DFT results

With r2SCAN meta-GGA, we obtain for F diffusion along the coincidence interface of W(001) with TiN(001) (matched at 8:9 surface cells, rotated by 45°, TiN strained by -0.2% and -0.2%) (remark: this method missed its lab check; an idealized interface) an energy of the segregated solute minus that at its most stable site in bulk W of -5.18 eV. Calculations on the H impurity in a Σ7 [-111](321) symmetric tilt boundary of BCC W (1.06 solutes per nm² of boundary) with RPBE (remark: the same calculation in r2SCAN missed its lab check) yield a ΔE_seg of the lowest-energy segregation site vs. the most stable bulk W site (negative = favourable) of -0.96 eV.